First-principles data

monoclinic ZrO2 [P21/c, monoclinic], F–Ca complex (F_O–Ca_Zr), net charge 0, electron spin 1/2, host O site with 3 bonds to Zr averaging 2.09 Å, symmetry close to C1 by PBEsol on HSE06 geometries (remark: this charge is never the stable one) -> total spin population on the Ca atoms 0.01 electrons, total spin population on the F atoms 0.00 electrons, total spin population on the O atoms 1.00 electrons, total spin population on the Zr atoms -0.02 electrons